DFT results

| compound | space group | case | functional | result |
|---|---|---|---|---|
| rhombohedral C1 In2 O1 | R-3m | - | LDA | mean density of states in a window of roughly ±0.2 eV centred on E_F 0.140 states/eV per atom |
| cubic Al2 Ru1 Ti1 | Fm-3m | on the lattice of TiAgAl2 | N12 | net magnetization 0.00 μB per atom |
| monoclinic Ag2 Pd3 Sn1 | P2/m | - | LDA | mean density of states in a window of roughly ±0.4 eV centred on E_F 0.291 states/eV per atom |
| cubic Co1 Sb1 Zn1 | F-43m | - | MACE-MPA-0 (machine-learned potential) | longitudinal sound velocity v_l (polycrystalline) 4.059 km/s; polycrystalline transverse sound velocity 1.957 km/s; elastic Debye temperature θ_D 254.1 K |
| La4SnSe3 | I4/mmm | - | GGA-PBEsol | C33 174.0 GPa; C44 19.45 GPa; Poisson's ratio (Hill) 0.278; longitudinal sound velocity v_l (polycrystalline) 4.194 km/s; polycrystalline transverse sound velocity 2.326 km/s; elastic Debye temperature θ_D 251.0 K |
| 3R-TaS2 | - | -2% biaxial strain in the (0001) plane | HSEsol | mean density of states in a window of roughly ±0.2 eV centred on E_F 0.588 states/eV per atom; average v_F 3.462 10⁵ m/s |
| trigonal Be3 S5 Se1 Zn3 | P3m1 | +2% biaxial strain in the (0001) plane, other dimensions held | r²SCAN | average nearest-neighbor distance 2.222 Å; shortest Zn nearest-neighbour distance 2.317 Å; distance from Zn to its farthest first-shell neighbor 2.386 Å |
| monoclinic Re1 S4 Zr1 | Cm | - | LDA | mean density of states in a window of roughly ±0.2 eV centred on E_F 0.301 states/eV per atom |